Q: What does HSE give for Nb<sub>Si</sub> in β-Si<sub>3</sub>N<sub>4</sub> (remark: this charge state isn't settled)?
A: The distance from the Nb atom to its nearest neighbour, N (charge +1) is 1.90 Å, the displacement of the Nb atom from the lattice site (charge +1) is 0.13 Å, the distance from the Nb atom to its nearest neighbour, N (charge 0) is 1.93 Å, the displacement of the Nb atom from the lattice site (charge 0) is 0.24 Å, the distance from the Nb atom to its nearest neighbour, N (charge -1) is 1.96 Å and the displacement of the Nb atom from the lattice site (charge -1) is 0.36 Å.

Task: estimate the B2GP-PLYP-D3(BJ)//ωB97X-D3(BJ) result for the gas-phase ion-pair process e⁻ + Zr(SH)<sub>2</sub> → Zr(SH)⁺ + SH⁻ + e⁻ (remark: not checked against measurements; a ground state's spin is unsure).
Answer: thermochemical threshold energy at 0 K 8.30 eV

Task: estimate the r2SCAN+rVV10 result for HfO<sub>2</sub> in the tetragonal P42/nmc structure with In replacing 6.25% of the cations, charge-balanced by vacancies on 1.56% of the O sites (ε<sub>xx</sub> = ε<sub>yy</sub> = 0% referred to the polar phase's (001) plane, this phase's own lowest-energy orientation, one SQS realization, Hf<sub>30</sub>In<sub>2</sub>O<sub>63</sub>) (remark: not checked against measurements; the tetragonal cell is distorted, and is tetragonal only on average).
Answer: mean optical permittivity 4.69

Task: estimate the r2SCAN-D4//ωB97X-D3(BJ) result for the gas-phase dissociation C3F6 → CF2CFCF2 + F (parent molecule: hexafluoropropene) (remark: not checked against measurements).
Answer: bond dissociation energy at 0 K 4.81 eV

Q: What does r2SCAN+rVV10 give for polar orthorhombic (Pca21) ZrO2 with Mg on 3.12% of the cation sites and compensating vacancies on 1.56% of the O sites (clamped to the polar phase's (001) plane at 0% biaxial strain, in its own lowest orientation, one quasi-random Zr31MgO63 cell)?
A: The effective coordination number of Mg is 5.5, the mean bond length of Mg is 2.108 Å, the effective coordination number of Zr is 6.7, the mean bond length of Zr is 2.143 Å, the effective coordination number of O is 3.4 and the mean bond length of O is 2.141 Å.

Task: estimate the LAK on r2SCAN geometries result for a Zn atom (bonded to 5 O; 3.54 Å from the defect) at interstitial H (charge +1; as a hydroxyl; nearest metals Ga at 2.3 Å, Ga at 2.5 Å, Zn at 2.7 Å, Ga at 3.3 Å and In at 3.3 Å) in amorphous In-Ga-Zn oxide (In:Ga:Zn = 2:1:2) (remark: such values missed their lab check; a learned potential made the glass; includes a lasting rearrangement of the glass).
Answer: quadrupole coupling C_Q of ⁶⁷Zn -25.2 MHz

Q: What does r2SCAN+rVV10 give for the band of the N-H stretch of NH bonded to three Ga (one mode per cell) at the reacting site before the step H* + H* → H2(g) (at two bonded surface atoms (Ga-H and N-H)) on otherwise clean GaN(10-10) (computational cell 1.3 nm² in area)?
A: The harmonic wavenumber is 3428 cm-1, the anharmonic wavenumber (Morse estimate) is 3267 cm-1 and the harmonic wavenumber with D in place of H is 2504 cm-1.

Task: estimate the rev-vdW-DF2 result for the surface reaction between WF<sub>6</sub>* and BH<sub>2</sub>* giving WF<sub>5</sub>* and BH<sub>2</sub>F* on tungsten (110) (remark: this method missed its lab check; an adsorbed state has a lower form, perhaps behind a barrier; the path may rise further; only an estimate, as no saddle converged; further bonds break past the saddle).
Answer: activation barrier from the separately adsorbed reactants 0.37 eV

Q: What does RPBE//rev-vdW-DF2 give for the elementary step cyclo[CCCH<sub>2</sub>CH<sub>2</sub>CCHCH<sub>2</sub>CH<sub>2</sub>]* + O* -> cyclo[CCCH<sub>2</sub>CH<sub>2</sub>CCCH<sub>2</sub>CH<sub>2</sub>]* + OH* on the Ir(211) surface (remark: not checked against measurements)?
A: The reaction energy (each species adsorbed separately) is 0.95 eV.

Task: estimate the LAK on r2SCAN geometries result for an O atom (bonded to 4 Zn; 2.59 Å from the defect) at interstitial H (charge -1; as a hydroxyl; nearest metals Zn at 2.4 Å, Zn at 2.4 Å, Zn at 2.6 Å, Zn at 2.8 Å and Zn at 2.9 Å) in indium zinc oxide (amorphous, 1 In per 5 Zn) (remark: such values missed their lab check; a learned potential made the glass; it may ionize in a larger cell; metals trap two of the electrons, and in HSE06 such forms are almost never as stable as charge +1; includes a lasting rearrangement of the glass).
Answer: quadrupole coupling C_Q of ¹⁷O 2.59 MHz

Task: estimate the rev-vdW-DF2//r2SCAN+rVV10 result for the reaction [CH3S]* + Mo(CO)6 → [CH3S]Mo(CO)5* + CO at a full inhibitor layer of methanethiol (bound by MeSH + OH* → CH3S* + H2O; 4.5 per nm²), less one molecule per cell, on amorphous Al<sub>2</sub>O<sub>3</sub> with 7.2 OH/nm² (1.11 nm² of surface per supercell) (remark: not checked against measurements; an unconfirmed saddle; one patch of a glass that a learned potential made; the slab has a lower form).
Answer: transition-state energy (relative to the separated reactants) 0.54 eV and activation barrier (from the adsorbed state) 1.09 eV

Task: estimate the r2SCAN on r2SCAN+rVV10 geometries result for an O atom (in C3H9OSi; bonded to Si, and to Si of the surface) of reacted SiMe3(OMe) (split into C3H9OSi (on Si) and CH3 (on Si)) on bare Si(100), with buckled dimers (p(2×2)) (coverage 0.85 per nm²) (remark: other products may be lower).
Answer: Bader charge of O (ground state) -1.65 e, Bader charge of O (with the core hole, counting its charge) -0.95 e and adsorbate's gain of Bader electrons with the core hole (which overstates the charge transfer) 0.20

Q: What does transition-state theory with Eckart tunneling on PW6B95-D3(BJ)//ωB97X-D3(BJ) give for the abstraction SiH<sub>2</sub>Cl<sub>2</sub>(g) + CH<sub>3</sub>(g) → SiH<sub>2</sub>Cl(g) + CH<sub>3</sub>Cl(g)?
A: The log10 of the rate constant in cm³ molecule⁻¹ s⁻¹ (100 °C, high-pressure limit) is -29.1, the log10 of the rate constant in cm³ molecule⁻¹ s⁻¹ (200 °C, high-pressure limit) is -25.4, the log10 of the rate constant in cm³ molecule⁻¹ s⁻¹ (300 °C, high-pressure limit) is -23.0 and the log10 of the rate constant in cm³ molecule⁻¹ s⁻¹ (400 °C, high-pressure limit) is -21.3.

Q: What does spin-polarized r2SCAN+rVV10 on geometries relaxed without spin give for tetragonal (P4mm) BaTiO<sub>3</sub>(001) sandwiched between RuO<sub>2</sub>-terminated SrRuO<sub>3</sub>(001) electrodes under short-circuit conditions (17 cation-containing layers, BaO facing the electrodes, film at -2% equibiaxial strain, cubic SrRuO<sub>3</sub> perovskite strained into registry with it, atomically abrupt, monodomain) (remark: the same calculation in r2SCAN+rVV10 missed its lab check; sensitive to spin; carriers spilled into the film in r2SCAN+rVV10, so barriers and fields reflect a pinned band edge, not the interface; includes any change in the interface's bonding)?
A: The change in the electron barrier on polarization switching (pointing away from the electrode minus toward it) is 1.16 eV.

Task: estimate the HSE06+D3(BJ)//r2SCAN+rVV10 result for a 4-atom Al cluster on α-cristobalite SiO<sub>2</sub>(101) at 4.9 F nm⁻² (lowest-energy geometry found, no chemical reaction with the support) (remark: the same calculation in r2SCAN+rVV10 missed its lab check; rests on an intact structure that is metastable against reacting with the surface).
Answer: binding energy per atom against isolated adatoms (positive if bound) 1.30 eV, binding energy per atom against free atoms (positive if bound) 1.66 eV and energy to split into adsorbed clusters of 2 and 2 atoms 2.47 eV

Task: estimate the GGA-PBEsol result for wurtzite GaN with In on 33.3% of the cation sites ((0001) film at +3% biaxial strain, one quasi-random Ga32In16N48 cell) (remark: the same calculation in r2SCAN+rVV10 missed its lab check).
Answer: optical permittivity perpendicular to c 7.34 and optical permittivity along c 7.47